Simulation summary

formula  system  theory  remark  result
amorphous In-Ga-Zn oxide (In:Ga:Zn = 3:1:2)  O atom (bonded to 1 In and 2 Ga; 3.64 Å from the defect) at interstitial H (charge -1; as H on metal; nearest metals Zn at 1.6 Å, Zn at 1.8 Å, Zn at 3.0 Å, Zn at 3.6 Å and Ga at 3.7 Å)  DFT (r2SCAN)  such values missed their lab check; a learned potential made the glass; usually not the lowest form at this charge; includes a lasting rearrangement of the glass  nuclear quadrupole coupling constant C_Q of ¹⁷O 5.61 MHz; η (EFG) 0.32
amorphous Ga-Zn-O with Ga:Zn = 1:5  O atom (bonded to 1 Ga and 3 Zn at 1.88 to 2.08 Å) (the higher in coupling of 2 such), defect-free, quenched sample 5  LAK on r2SCAN geometries  such values missed their lab check; a learned potential made the glass  nuclear quadrupole coupling constant C_Q of ¹⁷O 2.19 MHz
amorphous In-Ga-O with In:Ga = 1:5  O atom (bonded to 3 Ga at 1.90 to 1.95 Å), defect-free, quenched sample 3  r2SCAN with semicore states  such values missed their lab check; a learned potential made the glass  nuclear quadrupole coupling constant C_Q of ¹⁷O 6.62 MHz
amorphous In-Zn-O with In:Zn = 1:3  O atom (bonded to 1 In and 2 Zn; to 1 In and 3 Zn without the defect; 1.53 Å from the defect) at interstitial H (charge -1; as a hydroxyl; nearest metals Zn at 2.3 Å, Zn at 2.5 Å, Zn at 2.7 Å, In at 2.7 Å and In at 2.7 Å)  LAK on r2SCAN geometries  such values missed their lab check; a learned potential made the glass; it may ionize in a larger cell; metals trap two of the electrons, and in HSE06 such forms are almost never as stable as charge +1  nuclear quadrupole coupling constant C_Q of ¹⁷O 2.45 MHz
amorphous phase of In-Ga-Zn-O with 3:2:1 cation stoichiometry  O atom (bonded to 2 In and 1 Ga; 2.85 Å from the defect) at an O vacancy holding one H (charge +1; as H on metal; the missing O was bonded to 1 In, 1 Ga and 2 Zn; nearest metals Ga at 1.9 Å, Zn at 2.3 Å, In at 2.5 Å, Zn at 2.6 Å and Ga at 3.2 Å)  HSE06 on r2SCAN geometries  such values missed their lab check; a learned potential made the glass; includes a lasting rearrangement of the glass  nuclear quadrupole coupling constant C_Q of ¹⁷O 5.56 MHz
amorphous In-Ga-Zn oxide (In:Ga:Zn = 1:4:1)  O atom (bonded to 1 In and 2 Ga; 2.52 Å from the defect) (the lower in coupling of 2 such) at an O vacancy holding one H (charge -1; as H on metal; the missing O was bonded to 1 In and 2 Ga; nearest metals Ga at 1.8 Å, Ga at 2.0 Å, In at 2.5 Å, Zn at 3.3 Å and Ga at 3.4 Å)  LAK on r2SCAN geometries  such values missed their lab check; a learned potential made the glass; it may ionize in a larger cell; metals trap two of the electrons, and in HSE06 such forms are almost never as stable as charge +1  nuclear quadrupole coupling constant C_Q of ¹⁷O 4.46 MHz
amorphous Ga-Zn-O with Ga:Zn = 1:1  O atom (bonded to 2 Ga and 1 Zn at 1.85 to 1.98 Å), defect-free, quenched sample 7  r2SCAN with semicore states  such values missed their lab check; a learned potential made the glass  nuclear quadrupole coupling constant C_Q of ¹⁷O 5.69 MHz
amorphous phase of In-Ga-Zn-O with 1:3:2 cation stoichiometry  O atom (bonded to 2 Ga and 1 Zn; 2.93 Å from the defect) at interstitial H (charge +1; as a hydroxyl; nearest metals Ga at 2.3 Å, Zn at 2.4 Å, Zn at 2.5 Å, Zn at 2.7 Å and Ga at 2.9 Å)  DFT (r2SCAN)  such values missed their lab check; a learned potential made the glass; includes a lasting rearrangement of the glass  nuclear quadrupole coupling constant C_Q of ¹⁷O 4.49 MHz; η (EFG) 0.83
amorphous In-Ga oxide (In:Ga = 3:1)  O atom (bonded to 3 In; 2.82 Å from the defect) at an O vacancy (charge 0; the missing O was bonded to 4 In; nearest metals In at 1.8 Å, In at 2.0 Å, In at 2.4 Å, In at 2.6 Å and In at 3.3 Å)  HSE06 on r2SCAN geometries  such values missed their lab check; a learned potential made the glass; it may ionize in a larger cell  nuclear quadrupole coupling constant C_Q of ¹⁷O 5.58 MHz
amorphous phase of In-Ga-Zn-O with 1:3:6 cation stoichiometry  O atom (bonded to 2 Ga and 1 Zn; to 1 Ga and 2 Zn without the defect; 2.52 Å from the defect) at an O vacancy with one H 2.9 Å away (charge -1; as H on metal; the missing O was bonded to 1 Ga and 3 Zn; the metals nearest to the vacant site are Zn at 1.7 Å, Ga at 1.7 Å, Zn at 1.7 Å, Zn at 2.6 Å and Zn at 2.9 Å)  LAK on r2SCAN geometries  such values missed their lab check; a learned potential made the glass; metals trap two of the electrons, and in HSE06 such forms are almost never as stable as charge +1  nuclear quadrupole coupling constant C_Q of ¹⁷O 5.25 MHz
amorphous In-Ga-Zn oxide (In:Ga:Zn = 3:1:1)  O atom (bonded to 2 In and 1 Ga; 3.24 Å from the defect) at an O vacancy (charge 0; the missing O was bonded to 4 In; nearest metals In at 1.8 Å, In at 2.1 Å, In at 2.4 Å, In at 2.6 Å and In at 3.8 Å)  DFT (r2SCAN)  such values missed their lab check; a learned potential made the glass  nuclear quadrupole coupling constant C_Q of ¹⁷O 4.46 MHz; η (EFG) 0.72
amorphous In-Zn-O with In:Zn = 1:2  O atom (bonded to 1 In and 3 Zn; 3.64 Å from the defect) at an O vacancy holding one H (charge +1; as H on metal; the missing O was bonded to 1 In and 3 Zn; nearest metals Zn at 1.9 Å, Zn at 1.9 Å, In at 2.4 Å, Zn at 2.8 Å and In at 3.0 Å)  LAK on r2SCAN geometries  such values missed their lab check; a learned potential made the glass; includes a lasting rearrangement of the glass  nuclear quadrupole coupling constant C_Q of ¹⁷O -1.77 MHz
amorphous In-Ga-O with In:Ga = 2:1  O atom (bonded to 1 In and 2 Ga; 2.90 Å from the defect) at an O vacancy holding one H (charge -1; as H on metal; the missing O was bonded to 1 In and 2 Ga; nearest metals Ga at 1.8 Å, Ga at 2.0 Å, In at 2.4 Å, Ga at 2.8 Å and In at 3.1 Å)  LAK on r2SCAN geometries  such values missed their lab check; a learned potential made the glass; it may ionize in a larger cell; metals trap two of the electrons, and in HSE06 such forms are almost never as stable as charge +1  nuclear quadrupole coupling constant C_Q of ¹⁷O 4.63 MHz
amorphous phase of In-Ga-Zn-O with 2:3:1 cation stoichiometry  O atom (bonded to 3 In; 3.01 Å from the defect) at interstitial H (charge +1; as a hydroxyl; nearest metals Zn at 2.5 Å, In at 2.7 Å, Zn at 2.7 Å, In at 2.8 Å and Ga at 3.1 Å)  LAK on r2SCAN geometries  such values missed their lab check; a learned potential made the glass; includes a lasting rearrangement of the glass  nuclear quadrupole coupling constant C_Q of ¹⁷O 4.66 MHz
amorphous Ga-Zn-O with Ga:Zn = 1:2  O atom (bonded to 1 Ga and 3 Zn; 3.29 Å from the defect) at an O vacancy (charge +2; the missing O was bonded to 2 Ga and 2 Zn; nearest metals Zn at 2.1 Å, Ga at 2.2 Å, Ga at 2.5 Å, Zn at 2.6 Å and Zn at 3.1 Å)  LAK on r2SCAN geometries  such values missed their lab check; a learned potential made the glass; includes a lasting rearrangement of the glass  nuclear quadrupole coupling constant C_Q of ¹⁷O 2.98 MHz
amorphous In-Zn-O with In:Zn = 2:1  O atom (bonded to 3 In; to 3 In and 1 Zn without the defect; 3.74 Å from the defect) at interstitial H (charge -1; as H on metal; nearest metals Zn at 1.6 Å, Zn at 1.7 Å, In at 2.9 Å, In at 3.3 Å and Zn at 3.6 Å)  LAK on r2SCAN geometries  such values missed their lab check; a learned potential made the glass; usually not the lowest form at this charge; includes a lasting rearrangement of the glass  nuclear quadrupole coupling constant C_Q of ¹⁷O 4.92 MHz
amorphous In-Ga-Zn oxide (In:Ga:Zn = 2:1:2)  O atom (bonded to 3 In and 1 Zn; to 2 In and 1 Zn without the defect; 2.51 Å from the defect) at interstitial H (charge -1; as H on metal; nearest metals In at 1.8 Å, In at 2.0 Å, Zn at 2.4 Å, Zn at 2.7 Å and In at 3.2 Å)  DFT (r2SCAN)  such values missed their lab check; a learned potential made the glass; usually not the lowest form at this charge  nuclear quadrupole coupling constant C_Q of ¹⁷O 1.72 MHz; η (EFG) 0.67
amorphous Ga-Zn-O with Ga:Zn = 5:1  O atom (bonded to 3 Ga and 1 Zn; 3.74 Å from the defect) at interstitial H (charge -1; as H on metal; nearest metals Zn at 1.7 Å, Ga at 1.7 Å, Zn at 2.5 Å, Ga at 2.9 Å and Ga at 3.1 Å)  DFT (r2SCAN)  such values missed their lab check; a learned potential made the glass; usually not the lowest form at this charge  nuclear quadrupole coupling constant C_Q of ¹⁷O 3.57 MHz; η (EFG) 0.13
amorphous In-Zn-O with In:Zn = 5:1  O atom (bonded to 3 In; 2.95 Å from the defect) at interstitial H (charge -1; as H on metal; nearest metals In at 1.9 Å, In at 1.9 Å, In at 2.3 Å, In at 3.0 Å and Zn at 3.6 Å)  LAK on r2SCAN geometries  such values missed their lab check; a learned potential made the glass; usually not the lowest form at this charge  nuclear quadrupole coupling constant C_Q of ¹⁷O 4.13 MHz
amorphous In-Ga-Zn oxide (In:Ga:Zn = 1:1:4)  O atom (bonded to 2 In and 2 Zn; 3.31 Å from the defect) at an O vacancy (charge +2; the missing O was bonded to 2 In and 2 Zn; nearest metals Zn at 2.2 Å, Zn at 2.2 Å, Ga at 2.7 Å, In at 2.8 Å and In at 2.9 Å)  HSE06 on r2SCAN geometries  such values missed their lab check; a learned potential made the glass  nuclear quadrupole coupling constant C_Q of ¹⁷O 2.26 MHz
amorphous phase of In-Ga-Zn-O with 2:1:3 cation stoichiometry  O atom (bonded to 2 In and 2 Zn at 1.98 to 2.22 Å), defect-free, quenched sample 7  LAK on r2SCAN geometries  such values missed their lab check; a learned potential made the glass  nuclear quadrupole coupling constant C_Q of ¹⁷O -2.75 MHz
amorphous Ga-Zn-O with Ga:Zn = 2:1  O atom (bonded to 1 Ga and 2 Zn; 2.94 Å from the defect) at an O vacancy with one H 2.8 Å away (charge -1; as H on metal; the missing O was bonded to 2 Ga and 1 Zn; the metals nearest to the vacant site are Ga at 1.5 Å, Ga at 1.5 Å, Zn at 2.6 Å, Ga at 3.5 Å and Zn at 3.5 Å)  HSE06 on r2SCAN geometries  such values missed their lab check; a learned potential made the glass; metals trap two of the electrons  nuclear quadrupole coupling constant C_Q of ¹⁷O 4.79 MHz
amorphous In-Ga-O with In:Ga = 1:2  O atom (bonded to 1 In and 2 Ga; 3.63 Å from the defect) at an O vacancy (charge 0; the missing O was bonded to 3 In and 1 Ga; nearest metals In at 1.7 Å, Ga at 2.1 Å, In at 2.3 Å, In at 2.4 Å and Ga at 3.0 Å)  HSE06 on r2SCAN geometries  such values missed their lab check; a learned potential made the glass  nuclear quadrupole coupling constant C_Q of ¹⁷O 4.38 MHz
low-density amorphous InGaZnO4 (5.24 g/cm³)  O atom (bonded to 1 In and 2 Ga; 3.98 Å from the defect) at interstitial H (charge +1; as a hydroxyl; nearest metals Ga at 2.4 Å, In at 2.6 Å, Zn at 2.7 Å, Ga at 2.9 Å and Zn at 3.4 Å)  LAK on r2SCAN geometries  such values missed their lab check; a learned potential made the glass  nuclear quadrupole coupling constant C_Q of ¹⁷O 3.85 MHz